Computed values

Within GGA-PBEsol, NpS (Pm-3m, No. 221) is found to have a heat of formation of -0.94 eV atom⁻¹.

Within r2SCAN meta-GGA, Sr2Pd2Ag (C2/c, No. 15) is found to have a heat of formation of -0.55 eV atom⁻¹.